Calculated properties

S adsorbed on clean Ag(111), coverage 4.6 nm⁻² (0.86 nm² cell) was studied in rev-vdW-DF2//r2SCAN+rVV10 (remark: a rebuilt layer, which a real surface needn't reach; r2SCAN+rVV10 missed its lab check on level shifts), where its surface work function equals 5.47 eV and its shift in work function (ΔΦ) caused by the surface modification equals 0.73 eV.